DFT-r2SCAN gives ZrNiGa (space group P6_3/mmc, #194) a density of 7.663 g/cm³, a mean distance to the nearest neighbour of 2.563 Å, a lattice constant a of 4.165 Å, a lattice constant c of 6.335 Å and a mean distance from the Ni site to its 3 nearest neighbours of 2.405 Å.